First-principles data

PBEsol run on Zr2MoRh in Fm-3m, (110) surface, 9.2 Å film finished: surface energy σ = 2.3 J m-2